Computed values

Calculations on YIrGa2 in Cmcm with GGA-PBE yield a net magnetic moment of 0.0 μB/atom.
With GGA-PBE, we obtain for GdMoN2S in Cmcm a net magnetic moment of 0.0 μB/atom.
Calculations on TlCu4Br5 in P-4m2 with r²SCAN+rVV10 yield a volume of 24 Å³/atom.
Calculations on rhodium monoboride in Fm-3m with r²SCAN yield a density of 9.03 g/cm³, a cohesive energy of 5.86 eV/atom and a states at Fermi level of 0.15 per eV per atom.